DFT results

[optB88-vdW on rev-vdW-DF2 geometries] bare Ni(111) surface, ordered monolayer of the carboxylic acid C13H26O2 (R-COOH → RCOO* + ½ H2, R = dodecyl), grafting density 5.5 molecules/nm², 2 per simulation cell (remark: not checked against measurements): energy of reaction per attached molecule starting from the unfunctionalised substrate and the gas (negative if downhill) = -2.30 eV
[rev-vdW-DF2] bare Al(111) surface, ordered monolayer of the alkyne C12H5F17 (R-C≡CH → RCC* + ½ H2, R = 1H,1H,2H,2H-perfluorodecyl), grafting density 2.42 molecules/nm², 1 per simulation cell (remark: not checked against measurements; a thicker slab binds a little more weakly): energy of reaction per attached molecule starting from the unfunctionalised substrate and the gas (negative if downhill) = -1.17 eV, reaction energy per unit area relative to the uncoated surface and gas-phase molecules (negative = favorable) = -2.8 eV/nm²
[optB88-vdW on rev-vdW-DF2 geometries] bare Ta(110), ordered monolayer of the sulfonic acid C6H6O3S (R-SO3H → RSO3* + ½ H2, R = phenyl), 5.21 molecules per nm², 2 per cell (remark: not checked against measurements; a packing with broken molecules is lower, so the layer may not last): energy of reaction per attached molecule starting from the unfunctionalised substrate and the gas (negative if downhill) = -2.63 eV
[rev-vdW-DF2] hydroxylated monoclinic ZrO2(-111) with 4.5 bridging OH per nm², ordered monolayer of the silanetriol C8H20O3Si (O-H* + R-Si(OH)3 → O-Si(OH)2R* + H2O, R = octyl), grafting density 2.25 molecules/nm², 1 per simulation cell (remark: not checked against measurements; the silanes aren't cross-linked; protons moved, so the layer isn't quite the equation's product; includes a rearrangement of the surface): energy of reaction per attached molecule starting from the unfunctionalised substrate and the gas (negative if downhill) = -2.00 eV, reaction energy per unit area relative to the uncoated surface and gas-phase molecules (negative = favorable) = -4.5 eV/nm²
[BEEF-vdW on rev-vdW-DF2 geometries] bare tetragonal SrTiO3(001), TiO2-ended, ordered monolayer of the carboxylic acid C11H5F17O2 (R-COOH → RCOO* + H*, R = 1H,1H,2H,2H-perfluorodecyl, H* on a surface anion), grafting density 3.3 molecules/nm², 1 per simulation cell (remark: not checked against measurements): energy of reaction per attached molecule starting from the unfunctionalised substrate and the gas (negative if downhill) = -2.66 eV
[r2SCAN+rVV10 on rev-vdW-DF2 geometries] pristine (101) face of TiO2 in the anatase structure, ordered monolayer of the thiol C11H25NS (R-SH → RS* + H*, R = 11-aminoundecyl, H* on a surface anion), grafting density 5.17 molecules/nm², 2 per simulation cell (remark: not checked against measurements; protons moved, so the layer isn't quite the equation's product): energy of reaction per attached molecule starting from the unfunctionalised substrate and the gas (negative if downhill) = -1.85 eV